Computed values

Within HSE06, a substitutional Mg impurity at the Si site (Mg_Si) in 4H-SiC (4H polytype, charge +1, spin 3/2, on the quasi-cubic site of Si, about C3v symmetry, nucleus: Si with 4 C at 1.88 to 1.89 Å, 2.93 Å from the atom with the most spin) (remark: the isotropic part lacks core polarization) is found to have an eigenvalue of A(²⁹Si) closest to zero of -2.68 MHz, a ²⁹Si hyperfine parameter A_2 (principal values ordered by magnitude) of -2.68 MHz and a largest-magnitude principal component of A(²⁹Si) of -3.27 MHz.
H in an interstitial position (Hᵢ) in diamond cubic Si (charge 0, spin 1/2, about D3d symmetry, nucleus: Si with 4 Si at 2.34 to 2.36 Å, 3.55 Å from the atom with the most spin, mean of 6 alike) was studied in HSE06 (remark: this charge is never the stable one; probably depends on the cell's size; rough, as it's sensitive to the k-mesh; the isotropic part lacks core polarization), where its eigenvalue of A(²⁹Si) closest to zero equals -9.23 MHz, its ²⁹Si hyperfine parameter A_2 (principal values ordered by magnitude) equals -10.6 MHz and its largest-magnitude principal component of A(²⁹Si) equals -11.5 MHz.
Fe in an interstitial position (Feᵢ) in beta-Si₃N₄ [#176] (charge 0, spin 1, about S6 symmetry, nucleus: Si with 4 N at 1.73 to 1.74 Å, 3.46 Å from the atom with the most spin, mean of 6 alike) was studied in HSE06 (remark: the isotropic part lacks core polarization), where its eigenvalue of A(²⁹Si) closest to zero equals 2.95 MHz, its ²⁹Si hyperfine parameter A_2 (principal values ordered by magnitude) equals 4.27 MHz and its largest-magnitude principal component of A(²⁹Si) equals 4.44 MHz.